formula, symmetry, case, method, result
TiAu₄Zn₃, "Cmmm, orthorhombic", -, PBEsol+DMFT, largest lasting magnetic moment of any d shell in the paramagnetic regime 0.362 μ_B; largest instantaneous d-electron local moment 1.687 μ_B; quasiparticle mass enhancement 1.223
Zr₄Ti₂BSb₂, "Amm2, orthorhombic", -, PBEsol+DMFT, largest lasting magnetic moment of any d shell in the paramagnetic regime 0.097 μ_B; largest instantaneous d-electron local moment 1.616 μ_B; quasiparticle mass enhancement 1.077
VSnS3Se, Ima2, +2% biaxial strain in the (001) plane, PBEsol+DMFT, largest lasting magnetic moment of any d shell in the paramagnetic regime 0.817 μ_B; largest instantaneous d-electron local moment 1.917 μ_B; quasiparticle mass enhancement 1.683
Y₂IrCo, "P4/mmm, tetragonal", -, PBEsol+DMFT, largest lasting magnetic moment of any d shell in the paramagnetic regime 0.554 μ_B; largest instantaneous d-electron local moment 1.514 μ_B; quasiparticle mass enhancement 1.921
V4WC4N, R-3m, -, PBEsol+DMFT, largest lasting magnetic moment of any d shell in the paramagnetic regime 0.223 μ_B; largest instantaneous d-electron local moment 1.762 μ_B; quasiparticle mass enhancement 1.229
Zr₆MnSn₂, "P6̄2m, hexagonal", -, PBEsol+DMFT, largest lasting magnetic moment of any d shell in the paramagnetic regime 0.455 μ_B; largest instantaneous d-electron local moment 2.055 μ_B; quasiparticle mass enhancement 1.093
Mn₃Co₄Ga, "P4/mmm, tetragonal", -, PBEsol+DMFT, largest lasting magnetic moment of any d shell in the paramagnetic regime 3.345 μ_B; largest instantaneous d-electron local moment 3.546 μ_B
iron carbide, "P6₃22, hexagonal", -, PBEsol+DMFT, largest lasting magnetic moment of any d shell in the paramagnetic regime 1.092 μ_B; largest instantaneous d-electron local moment 2.046 μ_B; quasiparticle mass enhancement 2.550